We ran DFT-PBEsol on a F-for-O substitution (3-fold site) in orthorhombic CsNO3Os (Pnma) (1 out of 12) and found that its computed largest Eg near the Fermi energy is 1.764 eV and its computed electronic gap between occupied and empty levels is 0.778 eV. When an In-for-Hg substitution in orthorhombic HgMgTe2 (Pmn21) (1 out of 8) is calculated with hybrid DFT (HSE06), the computed largest Eg near the Fermi energy is 1.256 eV and the computed electronic gap between occupied and empty levels is 0.000 eV. We ran HSEsol on a neutral vacant Ba site in monoclinic AsBaO5Sc (C2/c) (32-atom supercell) and found that its computed largest Eg near the Fermi energy is 3.061 eV, its computed electronic gap between occupied and empty levels is 2.314 eV, its total magnetic moment per cell is 2 Bohr magnetons and its largest single-site spin moment (m_max) is 0.813 Bohr magnetons. We ran hybrid DFT (HSE06) on a neutral F interstitial in monoclinic MgO6Zn5 (Pm) (24-atom supercell) and found that its computed largest Eg near the Fermi energy is 2.752 eV and its computed electronic gap between occupied and empty levels is 0.000 eV. We ran DD-r2SCANH on a Sr-for-Ba substitution in monoclinic barium azide (P21/m) (1 out of 4) and found that its computed largest Eg near the Fermi energy is 6.773 eV and its computed electronic gap between occupied and empty levels is 6.773 eV. When CuAlSeTe (I212121) is calculated with hybrid DFT (HSE06), the computed largest Eg near the Fermi energy is 1.834 eV and the computed electronic gap between occupied and empty levels is 1.834 eV. When a neutral vacant O site (site 3 of 5) in monoclinic AgO8W2Y (C2/m) (24-atom supercell) is calculated with RS-DDH (remark: doubtful), the computed largest Eg near the Fermi energy is 2.732 eV. We ran HISS on tetragonal CdNaSb (P4/nmm) and found that its computed largest Eg near the Fermi energy is 0.942 eV and its computed electronic gap between occupied and empty levels is 0.942 eV. When monoclinic CuGaO8W2 (C2/c) is calculated with hybrid DFT (HSE06), the computed largest Eg near the Fermi energy is 1.765 eV and the computed electronic gap between occupied and empty levels is 1.765 eV. When an O-for-N substitution (6-fold site) in orthorhombic Mg3MnN3 (Cmcm) (1 out of 12) is calculated with DD-PBE0, the computed largest Eg near the Fermi energy is 0.942 eV, the computed electronic gap between occupied and empty levels is 0.942 eV, the total magnetic moment per cell is 1 Bohr magnetons and the largest single-site spin moment (m_max) is 2.475 Bohr magnetons. When a neutral Te vacancy in ScTeI (P3m1) (27-atom cell) is calculated with HSE06+D3(BJ), the computed largest Eg near the Fermi energy is 0.955 eV, the computed electronic gap between occupied and empty levels is 0.000 eV, the total magnetic moment per cell is 2 Bohr magnetons and the largest single-site spin moment (m_max) is 0.257 Bohr magnetons. We ran hybrid DFT (HSE06) on Cd3HgZn3Te7 (R3m) and found that its computed largest Eg near the Fermi energy is 1.177 eV and its computed electronic gap between occupied and empty levels is 1.177 eV. We ran DFT (r2SCAN) on In substituting for Li in LiNbO2 (P63/mmc) (1 in 8) and found that its computed largest Eg near the Fermi energy is 1.285 eV and its computed electronic gap between occupied and empty levels is 1.285 eV. When Si substituting for P (site 2 of 4) in Ga6AlP4As3 (Imm2) (1 in 8) is calculated with hybrid DFT (HSE06), the computed largest Eg near the Fermi energy is 1.555 eV and the computed electronic gap between occupied and empty levels is 0.000 eV. We ran revPBE0 on galena (lead sulfide) (Fm-3m) and found that its computed largest Eg near the Fermi energy is 1.407 eV and its computed electronic gap between occupied and empty levels is 1.407 eV. As measured, it has a band gap of 0.4 eV (galena). When an I-for-Se substitution (site 5 of 5) in trigonal S5Se5Sn3Zr2 (P3m1) (1 out of 15) is calculated with r2SCAN+D3(BJ) (remark: doubtful), the computed largest Eg near the Fermi energy is 0.611 eV. When minium (red lead) is calculated with DD-RSH-CAM, the computed largest Eg near the Fermi energy is 2.543 eV and the computed electronic gap between occupied and empty levels is 2.543 eV. Experimentally, Pb3O4 (P42/mbc) has a band gap of 2.14 eV (red lead). We ran GW (G0W0@r2SCAN) on a neutral vacant Se site (site 2 of 3) in monoclinic Pt2S5Se3Sn2 (Pm) (24-atom supercell) and found that its computed largest Eg near the Fermi energy is 0.779 eV and its computed electronic gap between occupied and empty levels is 0.779 eV. When a neutral vacant S site (next to 3 Hg and 1 Zn) in monoclinic HgSSeZn (Pm) (32-atom supercell) is calculated with DD-r2SCANH, the computed largest Eg near the Fermi energy is 1.913 eV and the computed electronic gap between occupied and empty levels is 1.913 eV. We ran DFT (r2SCAN) on a P-for-S substitution in monoclinic Cu2MgS2Se2Si (C2) (1 out of 8) and found that its computed largest Eg near the Fermi energy is 1.540 eV and its computed electronic gap between occupied and empty levels is 0.000 eV. We ran LC-ωPBE on a neutral O vacancy (next to 1 Ge, 1 Hf and 1 Si) in Hf2GeSiO8 (Cmmm) (24-atom cell) and found that its computed largest Eg near the Fermi energy is 8.126 eV and its computed electronic gap between occupied and empty levels is 8.126 eV. When tetragonal Be2CuGaTe4 (I-42m) is calculated with hybrid DFT (HSE06), the computed largest Eg near the Fermi energy is 1.657 eV and the computed electronic gap between occupied and empty levels is 1.657 eV. When a neutral vacant Ga site in cubic calcium gallate (Fd-3m) (28-atom supercell) is calculated with DD-RSH-CAM, the computed largest Eg near the Fermi energy is 1.841 eV, the computed electronic gap between occupied and empty levels is 1.594 eV, the total magnetic moment per cell is 3 Bohr magnetons and the largest single-site spin moment (m_max) is 0.609 Bohr magnetons. When a P-for-S substitution (site 6 of 7) in monoclinic GeS7Sb4 (P21/m) (1 out of 28) is calculated with hybrid DFT (HSE06) (remark: doubtful: a hybrid seldom loses a moment, so this one has probably kept a false state from its start), the computed largest Eg near the Fermi energy is 1.141 eV, the computed electronic gap between occupied and empty levels is 0.000 eV, the total magnetic moment per cell is 0.000 Bohr magnetons and the largest single-site spin moment (m_max) is 0.000 Bohr magnetons.